lithium aluminum silicide (LiAl3Si6) in Pmma, species: O2
functional: r2SCAN
negative of the reaction energy for O2 uptake: 11.13 eV per molecule
relative mass taken up as O2 in the first step: 25.0 %

magnesiochromite (magnesium chromite), species: O2, start: crystal
functional: r²SCAN+U
negative of the reaction energy for O2 uptake: 1.11 eV per molecule
relative mass taken up as O2 in the first step: 16.6 %

PbBi2Te2Se2 in R-3m, species: O2
functional: HSE06+D3
negative of the reaction energy for O2 uptake: 3.39 eV per molecule
relative mass taken up as O2 in the first step: 3.1 %